Computed values

compound & space group & system & functional & remark & result \\
\hline
tantalum metal & Im-3m, cubic & under a constant hydrostatic pressure of 8 GPa, in tension along [111], other stresses relaxed, stress and strain counted from the hydrostatic state & r²SCAN & past the first instability in r2SCAN & transverse strain perpendicular to the loading direction and to [1-10] at 37.5% tensile strain -9.0 %; transverse strain perpendicular to the loading direction and to [1-10] at 40% tensile strain -9.6 % \\
MoOF2* on Mo(110) & - & - & detailed balance with unit sticking on rev-vdW-DF2 & this method missed its lab check on binding energies; some starts fell apart, so it may be short-lived & common logarithm of the desorption rate coefficient k_des in s⁻¹ at 200 °C -28.3; common logarithm of the desorption rate coefficient k_des in s⁻¹ at 300 °C -20.2; common logarithm of the desorption rate coefficient k_des in s⁻¹ at 400 °C -14.5 \\
gas-phase ion-pair formation e⁻ + BMe(OtBu) → B(OtBu)⁺ (as loosely held pieces) + CH3⁻ + e⁻ & - & - & B2GP-PLYP-D3(BJ)//ωB97X-D3(BJ) & not checked against measurements & thermochemical reaction threshold ΔE(0 K) 10.40 eV \\
gas-phase dissociative ionization e⁻ + Ge(NMe2)4 → Ge(NMe2)3 + NMe2⁺ + 2 e⁻ & - & - & ωB97M-V//ωB97X-D3(BJ) & not checked against measurements; a ground state's spin is unsure; the ion is taken intact, though it has a lower isomer & thermochemical reaction threshold ΔE(0 K) 11.95 eV \\